First-principles data

We ran r²SCAN+rVV10 on the band of the C-C stretch of CH bonded to two C and Hf (mixed with the bend of CH bonded to two C and Hf; C-C stretch of CH3 bonded to C; the 3rd highest in wavenumber of 3 such; one mode per cell) at the reacting site after the step N-H* + Hf(MeCp)2Me(OMe) → N-Hf(MeCp)2(OMe)* + CH4 on β-Si3N4(0001) with 6.0 NH2/nm² and 6.0 NH/nm² (1.5 nm² cell) (remark: the product may have lower forms) and found that its mean length of the stretching bonds is 1.416 Å, its Cartesian force constant between the bond's two atoms (along the bond) is 29.0 eV/Å² and its share of the named motion in the band is 39 %.

When the band of the Si-O stretch of O bonded to two Si (mixed with the O-Si stretch of SiH3 bonded to O; umbrella of SiH3 bonded to O; one mode per cell) at the reacting site before the step O-H* + O-SiH3* → (O)2SiH2* + H2 (earlier: SiH3(NiPr2) binds at O-H and loses NiPr2 as HNiPr2) on amorphous SiO2 slab bearing 4.1 OH per square nanometer of surface (1.5 nm² cell) is calculated with PBEsol (remark: one small patch, and a learned potential made the glass), the mean length of the stretching bonds is 1.643 Å.